Calculated properties

## monoclinic Cd₂SSe in Cm, applied [100]–[010] shear of +4.5%
r2SCAN meta-GGA results
calculated electronic band gap: 1.18 eV

## rhombohedral LiBiSn₂O₆ in R3, at 4 GPa
DFT (PBEsol) results
unit-cell edge length a: 5.524 angstrom
c: 13.85 angstrom
density ρ: 7.478 g/cc
mean NN distance: 2.081 angstrom
minimum distance from O to its nearest neighbors: 2.022 angstrom
distance from oxygen to the furthest atom in its first coordination sphere: 2.399 angstrom